Calculated properties

Crystal	System	Functional	Remark	Result
elementary step SiF2(CH3)2* + * → SiF(CH3)2* + F* on Mo(110)	-	optB88-vdW//rev-vdW-DF2	not checked against measurements	energy of reaction with all species adsorbed separately -0.46 eV
Br atom transfer from adsorbed SiH3Br to the Si-terminated (112) surface of tetragonal MoSi2, leaving SiH3*	-	rev-vdW-DF2	not checked against measurements	energy of reaction with all species adsorbed separately -1.21 eV
amorphous HfO2 with 6.7 OH per nm²	reaction O-H* + Hf(NMe2)4 → O-Hf(NMe2)3* + HNMe2 (Hf(NMe2)4 = tetrakis(dimethylamido)hafnium) at a full inhibitor layer of 1,2,4-triazole (bound by triazole + OH* → C2H2N3* + H2O; 4.2 per nm²), 1.19 nm² cell	ωB97M-V//r²SCAN+rVV10	not checked against measurements; a surface atom is drawn up, over an unknown barrier; one patch of a glass that a learned potential made	reaction energy before product desorption, relative to the separated reactants -0.53 eV; overall energy change of reaction from isolated reactants to isolated products -0.09 eV
hydrogenated amorphous silicon carbonitride (SiCN:H) with 39% H (modelled as Si36N22C28H54)	reaction Si-CH3 + HCl → Si-Cl + CH4 of one molecule with one Si-CH3 bond, lowest found in a search over such bonds	rev-vdW-DF2 on r²SCAN+rVV10 geometries	the same calculation in r2SCAN+rVV10 missed its lab check on reaction energies; the glass is a bond-switching model	net reaction energy (zero at infinitely separated molecule and glass, byproduct evolved as free gas, exothermic negative) -1.27 eV
bond-breaking step that turns adsorbed CH3CH(CH2)NC(CH2)N into adsorbed CH3C(CH2)NC(CH2)N plus hydrogen adatom on Ni/Si-terminated NiSi(111)	-	r²SCAN+rVV10//rev-vdW-DF2	not checked against measurements	energy of reaction with all species adsorbed separately -0.14 eV
elementary step CH2NH* + * → CHNH* + H* on Ru(10-15)	-	r²SCAN+rVV10//rev-vdW-DF2	not checked against measurements	energy of reaction with all species adsorbed separately -0.52 eV
reaction cyclo[CH2CHCHCHCHCH]* → C6H6* + H* on Si-terminated TiSi(210) (axes b < c < a)	-	r²SCAN+rVV10//rev-vdW-DF2	not checked against measurements	energy of reaction with all species adsorbed separately -0.50 eV
pristine W(110)	reaction [C2H5O]* + Hf(MeCp)2Me(OMe) → Me* + [C2H5O]Hf(MeCp)2(OMe) (Hf(MeCp)2Me(OMe) = methoxo(methyl)bis(methylcyclopentadienyl)hafnium) at a full inhibitor layer of ethanol (bound by EtOH → C2H5O* + ½ H2; 6.7 per nm²), cell footprint 1.48 nm²	r²SCAN+rVV10	not checked against measurements	reaction energy before product desorption, relative to the separated reactants -0.42 eV